Calculated properties

PBEsol predicts that rhombohedral strontium orthovanadate (R$\bar{3}$m) (-3.6% (0001) biaxial strain, out-of-plane dimension fixed) (remark: without LO-TO splitting) has a top optical phonon of 917 cm⁻¹. PBEsol predicts that CoNi2Ga3 (P4/mmm) (at 6 GPa) (remark: without LO-TO splitting) has a top optical phonon of 253 cm⁻¹. HSE06 predicts that VPtGe (P21/m) (remark: without LO-TO splitting) has a top optical phonon of 337 cm⁻¹. HSE06 gives tetragonal LaTi$_2$PdAu (I4mm) (remark: without LO-TO splitting) a top optical phonon of 242 cm⁻¹. r2SCAN+D3(BJ) gives 1T-PtSe2 (P-3m1) (+1.5% shear strain between [11-20] and [0001]) (remark: without LO-TO splitting) a top optical phonon of 228 cm⁻¹. vdW-DF3-opt2 gives tetragonal Ag$_2$Al (I4/mmm) (remark: without LO-TO splitting) a top optical phonon of 203 cm⁻¹. HSE06+D3 gives hydrogen bromide phase III (remark: without LO-TO splitting) a top optical phonon of 2446 cm⁻¹. HSE06 predicts that monoclinic Sr$_2$Ag$_3$In (Cm) (remark: without LO-TO splitting) has a top optical phonon of 136 cm⁻¹. r2SCAN predicts that MnP-type tungsten monophosphide (Pnma) (remark: without LO-TO splitting) has a top optical phonon of 427 cm⁻¹. HSE06 predicts that orthorhombic Sc$_3$Sb$_2$Se (Immm) ([100] axis strained uniaxially by -1.2%) (remark: without LO-TO splitting) has a top optical phonon of 246 cm⁻¹. PET-MAD-S 1.6+D3(BJ) (machine-learned potential) predicts that hexagonal hydrogen (P6$_3$/mmc) (under 2 GPa) (remark: without LO-TO splitting) has a top optical phonon of 4493 cm⁻¹. HSE06 predicts that monoclinic GaB$_3$N$_4$ (Pm) (remark: without LO-TO splitting) has a top optical phonon of 1266 cm⁻¹. r2SCAN+rVV10 gives trigonal tin ditelluride (P$\bar{3}$m1) (remark: without LO-TO splitting) a top optical phonon of 161 cm⁻¹. SevenNet-l3i5 (machine-learned potential) gives orthorhombic Cu$_2$SiS$_3$ (Cmc2$_1$) ((001)-plane biaxial strain: -2%) (remark: without LO-TO splitting) a top optical phonon of 535 cm⁻¹. HSE06 predicts that rhombohedral MgCd$_3$SSe$_3$ (R3m) ((0001)-plane biaxial strain: -1%) (remark: without LO-TO splitting) has a top optical phonon of 311 cm⁻¹. PBEsol predicts that W2CSi (Pmm2) (remark: without LO-TO splitting) has a top optical phonon of 651 cm⁻¹. MACE-MPA-0 (machine-learned potential) gives orthorhombic PdNiSi$_2$ (Pmn2$_1$) (remark: without LO-TO splitting) a top optical phonon of 380 cm⁻¹. HSE06 predicts that tetragonal strontium thioaluminate (I422) (remark: without LO-TO splitting) has a top optical phonon of 520 cm⁻¹. PBEsol predicts that orthorhombic InAl$_2$PAs$_2$ (Imm2) (under 0.5 GPa) (remark: without LO-TO splitting) has a top optical phonon of 429 cm⁻¹. PBEsol predicts that monoclinic Pd$_3$NaAg$_2$O$_6$ (P2/m) (remark: without LO-TO splitting) has a top optical phonon of 594 cm⁻¹. PET-OMAD-S (machine-learned potential) predicts that hexagonal RbY$_2$CsS$_4$ (P$\bar{6}$m2) (remark: without LO-TO splitting) has a top optical phonon of 306 cm⁻¹. PET-OMat-S (machine-learned potential) gives SrCaO2 (R-3m) (remark: without LO-TO splitting) a top optical phonon of 430 cm⁻¹. Tersoff (force field) predicts that ZnO (P63mc) (+0.5% biaxial strain in the (11-20) plane) (remark: without LO-TO splitting) has a top optical phonon of 670 cm⁻¹. HSE06 predicts that orthorhombic LaYCo (Immm) (remark: without LO-TO splitting) has a top optical phonon of 181 cm⁻¹.